First-principles data

Crystal & System & Functional & Remark & Result \\
\hline
amorphous SiO$_{2}$ with 4.1 OH per 100 Å² of surface & reaction O-[C4H12NSi]* + MoO2Br2 → O-MoOBr2(O[C4H12NSi])* at a full inhibitor layer of bis(dimethylamino)dimethylsilane (bound by SiMe2(NMe2)2 + H* → SiC4H12N* + C2H7N; 2.1 per nm²), 1.45 nm² supercell & r²SCAN+rVV10 & one patch of a glass that a learned potential made; the slab has a lower form & Bader net atomic charge of the reacting Si at the saddle point 3.11 e; Bader net atomic charge of the reacting Mo at the saddle point 2.16 e \\
amorphous Si3N4 with 4.3 NH2 and 4.3 NH per nm² & reaction [C4H7O2]* + HfCl4 → Cl* + [C4H7O2]HfCl3 at a full inhibitor layer of butanoic acid (bound by nPrCOOH + NH2* → C4H7O2* + NH3; 4.3 per nm²), 1.16 nm² cell & r²SCAN+rVV10 & an unconfirmed saddle; one patch of a glass that a learned potential made; the slab has a lower form & Bader net atomic charge of the reacting Si at the saddle point 3.11 e; Bader net atomic charge of the reacting O at the saddle point -1.42 e; Bader net atomic charge of the reacting Hf at the saddle point 2.56 e; Bader net atomic charge of the reacting Cl at the saddle point -0.68 e \\